orthorhombic LaMn$_{2}$NSi in Cmcm, at a temperature of 600 K by r2SCAN meta-GGA => ω at 50% κ$_{ph}$ accumulation 64 cm^-1, ω at 90% κ$_{ph}$ accumulation 159 cm^-1